{"formula": "monoclinic KNa2GaI4", "sg": "P2/m", "xc": "hybrid DFT (HSE06)", "computed electronic band gap [eV]": 3.64}
{"formula": "CaAsP", "sg": "Cc", "xc": "hybrid DFT (HSE06)", "computed electronic band gap [eV]": 1.02}
{"formula": "triclinic SrAg(SO4)2", "sg": "P-1", "xc": "hybrid DFT (HSE06)", "computed electronic band gap [eV]": 2.10}
{"formula": "orthorhombic CsHgSbTe3", "sg": "Cmc2_1", "xc": "r2SCAN+rVV10", "computed electronic band gap [eV]": 0.42}
{"formula": "triclinic C12H10ClN3O4", "sg": "P-1", "xc": "hybrid DFT (HSE06)", "computed electronic band gap [eV]": 3.03}
{"formula": "cubic CuIr5S8", "sg": "F-43m", "xc": "hybrid DFT (HSE06)", "computed electronic band gap [eV]": 0.00}
{"formula": "orthorhombic Cm2MoN4", "sg": "Fddd", "xc": "hybrid DFT (HSE06)", "computed electronic band gap [eV]": 1.80}
{"formula": "cubic Zn4Te3Se", "sg": "P-43m", "xc": "GW (G0W0@r2SCAN)", "computed electronic band gap [eV]": 2.38}